First-principles data

Ni₂ZnAgF₈ (C2/m) by r2SCAN+U => formation energy -2.1 eV per atom
La2Pd4Si3P (P4mm) by r²SCAN => formation energy -1.0 eV per atom
AlFe₂ (I4₁/amd) by r²SCAN => formation energy -0.2 eV per atom
Rh₆Ca₃Si₅ (Pmmn) by r²SCAN => formation energy -0.9 eV per atom
FrCmTe₄ (P4/nbm) by r2SCAN+rVV10 => formation energy -1.1 eV per atom
ZrMnAgS₄ (Imma) by r²SCAN => formation energy -1.1 eV per atom
Al₂Y₂La (P4/mbm) by r²SCAN => formation energy -0.3 eV per atom
CuRbS₄ (P2₁2₁2₁) by r²SCAN => formation energy -0.5 eV per atom
Pt₆NiV₂ (Fmmm) by r²SCAN => formation energy -0.5 eV per atom
MnWO4 (Cmcm) by r2SCAN+U => formation energy -2.2 eV per atom [observed: MnWO4 (monoclinic, P2/c): formation enthalpy = -1305.8 kJ/mol (298 K)]
NaSeO2Cl (P21/m) by r²SCAN => formation energy -1.2 eV per atom
AcAgSe₂O₆ (R3̄) by r²SCAN => formation energy -1.5 eV per atom
V₂ScK₂RbO₈ (P3̄m1) by r²SCAN => formation energy -2.8 eV per atom
ZnGe₂F₆ (C2/c) by r2SCAN+rVV10 => formation energy -2.3 eV per atom
InPd₄Sc₂Y (R3̄m) by r²SCAN => formation energy -0.9 eV per atom
ThCeO₄ (P4/mmm) by r²SCAN => formation energy -3.9 eV per atom
KYbP₂O₇·2H₂O (P2₁/c) by r²SCAN => formation energy -2.2 eV per atom
YPdAl (Pbcm) by r²SCAN => formation energy -0.9 eV per atom
CuYS₂ (R3̄m) by r2SCAN+rVV10 => formation energy -1.5 eV per atom
Ba₅As₂O₂ (Ima2) by r2SCAN+rVV10 => formation energy -2.0 eV per atom
alpha-ThSi2-type americium disilicide by r²SCAN => formation energy -0.6 eV per atom
Hf2ZrNi2Pd2As4 (Pm) by r²SCAN => formation energy -0.9 eV per atom
W₂InTlO₈ (C2/c) by r²SCAN => formation energy -2.1 eV per atom
K₃CsBr₄ (Cmmm) by r2SCAN+rVV10 => formation energy -2.0 eV per atom
Mn3CoIr12 (P4/mmm) by r²SCAN => formation energy -0.2 eV per atom
Y₅Ge₂Sb (I4/mcm) by r²SCAN => formation energy -0.9 eV per atom
C₂H₄Li₂N₂O₆S (P2₁/c) by r2SCAN+rVV10 => formation energy -1.1 eV per atom
GaPtNb (P6̄m2) by r²SCAN => formation energy -0.6 eV per atom
SnFe₄Ti (F4̄3m) by r²SCAN => formation energy -0.1 eV per atom
ZnCo₂Y₂ (Immm) by r²SCAN => formation energy -0.2 eV per atom
Mn₂CoBa₃O₉ (C2/m) by r2SCAN+U => formation energy -2.3 eV per atom
Cr₂AuTe₄ (Fd3̄m) by r2SCAN+rVV10 => formation energy -0.3 eV per atom